Compound; Space group; System; Functional; γ_surf [J m⁻²]
In3Se2S2; C2/m; (110) surface, 3.7 Å film; PBEsol; 0.4